## Y3ScAg2(101) surface [P4/mmm], film 13.6 angstroms in thickness
HSEsol results
remark: doubtful: it includes the strain energy of another functional's geometry
surface energy: 1.22 J/m²

## FeCo4(110) surface [I4/m], film 13.2 angstroms in thickness
r2SCAN results
surface energy: 2.85 J/m²

## TiNi4P2(001) surface [P4_2/mnm], film 3.5 angstroms in thickness
r2SCAN+rVV10 results
surface energy: 2.26 J/m²

## TiPd7(100) surface [I4/mmm], film 3.9 angstroms in thickness
PBEsol results
surface energy: 1.98 J/m²

## SrTiO3(10-11) surface [R-3], film 13.3 angstroms in thickness
PBEsol results
surface energy: 0.76 J/m²

## V5Co [Cmmm], (010) surface, 18.3 Å film
HSE06 results
remark: doubtful: it includes the strain energy of another functional's geometry
surface energy: 3.25 J/m²

## Hf4C2SbAs(11-20) surface [P-6m2], film 6.7 angstroms in thickness
r2SCAN+D3(BJ)-ATM results
remark: doubtful: it includes the strain energy of another functional's geometry
surface energy: 2.21 J/m²

## TiCo3 [R-3m], (0001) surface, 18.4 Å film
PET-OMat-S (machine-learned potential) results
surface energy: 2.17 J/m²

## Ir2Co3 [I4/mmm], (110) surface, 7.5 Å film
GAM results
remark: doubtful: it includes the strain energy of another functional's geometry
surface energy: 2.71 J/m²

## VNiGe(001) surface [Pnma], film 14.0 angstroms in thickness
LDA (VWN) results
remark: doubtful: it includes the strain energy of another functional's geometry
surface energy: 2.45 J/m²

## V4Rh(001) surface [C2/m], film 15.7 angstroms in thickness
PET-MAD-S 1.6 (machine-learned potential) results
surface energy: 2.82 J/m²

## La3PtCu(010) surface [C2/m], film 8.1 angstroms in thickness
HSEsol results
remark: doubtful: it includes the strain energy of another functional's geometry
surface energy: 1.05 J/m²